Calculations on ordered In0.5Ga0.5P (11-20) [No. 166] (thickness t = 7.5 Å) with DFT (LDA) yield a calculated band-gap energy of 0.0 eV. Experiment gives bulk In0.5Ga0.5P (alloy, F-43m) a band gap of 1.9 eV (298 K, direct, random alloy (disordered Ga/In)). With DFT-PBEsol, we obtain for YGaAl6N8 [No. 6] a lattice parameter a of 5.548 Å, a lattice parameter b of 3.192 Å and a c-axis length of 10.29 Å. With DFT-PBE, we obtain for W3Ge2Si4 (100) [No. 12] (thickness t = 11.8 Å) a workfunction of 4.6 eV. With SevenNet-0 (machine-learned potential), we obtain for a V(Bi)[0] center in Bi2Pd [No. 139] (biaxially strained by -1.2% in the (001) plane, supercell of 27 atoms, bismuth-rich) (remark: doubtful: it includes the strain energy of another functional's geometry) a defect formation enthalpy ΔHf of -0.2 eV. Calculations on fcc cobalt metal (001) (thickness t = 12.2 Å) with DFT-PBEsol yield a workfunction of 4.8 eV. Experimentally, Co (fcc, Fm-3m) has a work function of 5 eV. With rSCAN, we obtain for TiTaSi4 (010) [No. 11] (thickness t = 5.4 Å) a workfunction of 4.7 eV. With DFT-PBE, we obtain for ordered Ge0.75Si0.25 [No. 2] a calculated maximum gap around the Fermi energy of 0.413 eV and a calculated gap between the highest occupied and lowest unoccupied levels of 0.413 eV. Calculations on the (11-20) surface of GaAlN2 [P3m1] (6.3 Å film) with GLLB-SC yield a calculated band-gap energy of 4.3 eV. Calculations on Y2Sc3N5 (100) [No. 12] (thickness t = 9.5 Å) with MACE-MPA-0 (machine-learned potential) yield a surface energy σ of 2.5 J/m^2. Calculations on zinc blende indium monophosphide (110) [No. 216] (thickness t = 14.5 Å) with Vashishta (force field) yield a surface energy σ of 0.6 J/m^2. Experimentally, it has a surface energy of 0.86 J/m² (single crystal, (110) face, indentation bend fracture). With DFT-r2SCAN, we obtain for Y2ScGaN4 (11-20) [No. 160] (thickness t = 4.9 Å) a calculated band-gap energy of 1.2 eV. With r2SCAN+D3(BJ)-ATM, we obtain for a neutral Sn-on-Si antisite (site 7 of 7) in SnSi7C6Ge2 [Pm] (32-atom cell, from the pure elements) (remark: doubtful: it includes the strain energy of another functional's geometry) a defect formation enthalpy ΔHf of 2.3 eV. Calculations on a N(O) center (site 2 of 6) in ordered Hf0.25Zr0.75O2 [No. 38] (doped with 12.5% nitrogen) with DFT-PBEsol yield a net spin magnetisation per cell of 1 μB. Calculations on the (11-20) surface of GaAl4As5 [R3m] (4.1 Å film) with PBE+D3(BJ) (remark: doubtful: it includes the strain energy of another functional's geometry) yield a surface energy σ of 0.8 J/m^2. With DFT (LDA), we obtain for CoIr2Si6 [No. 71] (remark: doubtful: it includes the strain energy of another functional's geometry) a formation energy of -0.6 eV atom⁻¹. With DFT-PBE, we obtain for W3Fe3Ge2 [No. 47] a magnetic moment per atom of 0.7 μ_B/atom.